Calculated properties

double perovskite NbGdSr₂O₆ was studied in r2SCAN meta-GGA, where its theoretical density equals 6.04 g/cm³, its energy above the convex hull of competing phases equals -21 meV atom⁻¹ and its cohesive energy equals 6.45 eV/atom.

Within DFT (PBE), WBaSiN₄ (I4̄) is found to have a theoretical density of 5.32 g/cm³ and a cohesive energy of 6.06 eV/atom.